Computed values

crystal & system & functional & remark & bond length C-H [Å] & bond length C-F [Å] & bond length C-C (to the surface) [Å] & height above the adsorbate-free surface's top heavy atom [Å] \\
\hline
low-cristobalite SiO$_2$(101) with surface Si–CH$_3$ species at an areal density of 4.9 nm⁻² & C atom (in CHF2; bonded to H and 2 F, and to C of the surface) of reacted CF2 (turned into CHF2 (with H from the slab, on C)), coverage 0.61 per nm² & r2SCAN+rVV10 & other products may be lower & 1.10 & 1.37 & 1.50 & 0.5 \\